W2SSe3 (P3m1) was studied in HSEsol, where its calculated largest E_g near the Fermi energy equals 1.101 eV and its calculated energy separation between the highest filled and lowest empty states equals 1.101 eV.
Within HLE17, triclinic AuSiAs (P1, No. 1) is found to have a calculated largest E_g near the Fermi energy of 0.242 eV and a calculated energy separation between the highest filled and lowest empty states of 0.242 eV.
Within hybrid DFT (HSE06), a neutral Al-on-Sc antisite (site 4 of 4) in Sc7AlN8 (Pmmm) (32-atom cell) is found to have a calculated largest E_g near the Fermi energy of 1.278 eV and a calculated energy separation between the highest filled and lowest empty states of 1.278 eV.
Within hybrid DFT (HSE06), neutral Cd on the Te site (CdTe) (site 1 of 5) in trigonal MgCd5STe5 (P3m1, No. 156) (36-atom cell) is found to have a calculated largest E_g near the Fermi energy of 0.833 eV, a calculated energy separation between the highest filled and lowest empty states of 0.000 eV and a maximum spin magnetic moment on a single atom of 0.163 Bohr magnetons.
Within hybrid DFT (HSE06), Nd incorporated on the La sublattice (NdLa) in rhombohedral LaCoH6 (R-3m, No. 166) (1 in 4) is found to have a calculated largest E_g near the Fermi energy of 3.052 eV, a calculated energy separation between the highest filled and lowest empty states of 3.052 eV, a total spin magnetic moment of the cell of 3 Bohr magnetons and a maximum spin magnetic moment on a single atom of 2.924 Bohr magnetons.
Within HISS+SOC, MgGeAs2 (I-42d) is found to have a calculated largest E_g near the Fermi energy of 1.932 eV and a calculated energy separation between the highest filled and lowest empty states of 1.932 eV.
In the lab, undoped SrSnO3 (perovskite, Pnma) shows an optical gap of 4.06 eV. Within DFT (PBEsol), Si substituting for Sn in SrSnO3 (Cmcm) (1 in 6) is found to have a calculated largest E_g near the Fermi energy of 2.138 eV and a calculated energy separation between the highest filled and lowest empty states of 2.138 eV.
Experiment gives Cu2CdSnS4 (I-42m) a band gap of 1.37 eV. Within hybrid DFT (HSE06), stannite Cu2CdSnS4 (I-42m) is found to have a calculated largest E_g near the Fermi energy of 1.188 eV and a calculated energy separation between the highest filled and lowest empty states of 1.188 eV.
Within DD-r²SCANH, rhombohedral KNa2Au3As2 (R-3m, No. 166) is found to have a calculated largest E_g near the Fermi energy of 0.652 eV and a calculated energy separation between the highest filled and lowest empty states of 0.652 eV.
Experiment gives undoped Mg2Si (antifluorite, Fm-3m) a band gap of 0.77 eV (0 K). Within CAM-B3LYP, Se incorporated on the Mg sublattice (SeMg) in antifluorite magnesium silicide (1 in 16) (remark: doubtful) is found to have a calculated largest E_g near the Fermi energy of 2.119 eV and a calculated energy separation between the highest filled and lowest empty states of 2.119 eV.
Within DSH, neutral interstitial H (H(i)) in cubic Cs2NaAsBr6 (Fm-3m, No. 225) (30-atom cell) (remark: doubtful: the run may have ended in a false, metastable or unconverged electronic or spin state) is found to have a calculated largest E_g near the Fermi energy of 2.713 eV, a calculated energy separation between the highest filled and lowest empty states of 0.000 eV, a total spin magnetic moment of the cell of 0.500 Bohr magnetons and a maximum spin magnetic moment on a single atom of 0.258 Bohr magnetons.
In the lab, undoped HfS3 (ZrSe3 type, P21/m) shows an optical gap of 1.95 eV (diffuse reflectance spectroscopy). Ir incorporated on the Hf sublattice (IrHf) in monoclinic hafnium trisulfide (P2_1/m, No. 11) (25% Ir) was studied in DD-PBE0 (remark: doubtful), where its calculated largest E_g near the Fermi energy equals 1.001 eV.